r²SCAN+rVV10 predicts that an MFM capacitor at V = 0 (film: Pca21 Hf$_{0.5}$Zr$_{0.5}$O$_2$ (001), both electrodes: Mo (110)) (8 cation planes thick, ordered alloy, bcc Mo strained to fit the film, abrupt single-domain model, polarization counted from cubic fluorite, with Ta in place of all the outermost cations and 1/2 O added for each outermost cation at its top interface, polarized toward the top interface, at the interface that the polarization points toward) (remark: not checked against measurements) has a distance from the film's outermost cations to the electrode's first plane of 2.52 Å, a buckling of the electrode's first plane of 0.38 Å, a Bader charge of the nearer half of the electrode of 2.94 e/nm², a mean Bader charge of the film's outermost O of -1.21 e and a greatest height of the film's O beyond its outermost cations of 1.01 Å.
r²SCAN+rVV10 gives a ferroelectric Pca2_1 HfO$_2$(111) film sandwiched between N-terminated WN(0001) electrodes under short-circuit conditions (6 cation planes thick, NiAs-type WN strained to fit the film, abrupt single-domain model, polarization counted from cubic fluorite, at the interface that the polarization points away from) (remark: not checked against measurements; the electrode is strained by up to 5.0%; an electrode reconstructed) a distance from the film's outermost cations to the electrode's first plane of 3.57 Å, a buckling of the electrode's first plane of 0.11 Å, a Bader charge of the nearer half of the electrode of 0.96 e/nm², a mean Bader charge of the film's outermost O of -1.27 e and a greatest height of the film's O beyond its outermost cations of 1.16 Å.
r²SCAN+rVV10 gives an MFM capacitor at V = 0 (film: Pca21 ZrO$_2$ (001), both electrodes: Pd (111)) (8 cation planes thick, fcc Pd strained to fit the film, abrupt single-domain model, polarization counted from cubic fluorite, at the interface that the polarization points toward) (remark: not checked against measurements; the electrode is strained by up to 5.9%) a distance from the film's outermost cations to the electrode's first plane of 2.40 Å, a buckling of the electrode's first plane of 0.03 Å, a Bader charge of the nearer half of the electrode of -2.25 e/nm², a mean Bader charge of the film's outermost O of -1.22 e and a greatest height of the film's O beyond its outermost cations of 0.25 Å.
r²SCAN+rVV10 gives the short-circuited CoSi$_2$/o-ZrO$_2$/CoSi$_2$ heterostructure (polar Pca2_1 phase, Co-terminated electrodes, all layers (001)-oriented) (8 cation planes thick, fluorite-type CoSi2 strained to fit the film, abrupt single-domain model, polarization counted from cubic fluorite, at the interface that the polarization points toward) (remark: not checked against measurements; the film reconstructed here) a distance from the film's outermost cations to the electrode's first plane of 1.75 Å, a buckling of the electrode's first plane of 0.00 Å, a Bader charge of the nearer half of the electrode of -2.12 e/nm², a mean Bader charge of the film's outermost O of -1.28 e and a greatest height of the film's O beyond its outermost cations of -0.02 Å.